- bare TiC(100) versus amorphous Si3N4 with 4.3 NH2 and 4.3 NH per nm², initial uptake of MoF6 with no inhibitor, precursor at 10 Pa: transition-state theory on optB88-vdW//r2SCAN+rVV10 (no better than guessing on published processes) (remark: r2SCAN+rVV10 missed its lab check on sticking probabilities; first steps on ideal surfaces, not a film's selectivity; one patch of a glass that a learned potential made; the slab has a lower form; this approach missed its lab check on selectivity; uptake on TiC(100) may be too high) orders of magnitude in uptake-rate ratio, TiC(100) over Si3N4, at 250 °C 0.5, orders of magnitude in uptake-rate ratio, TiC(100) over Si3N4, at 400 °C 1.8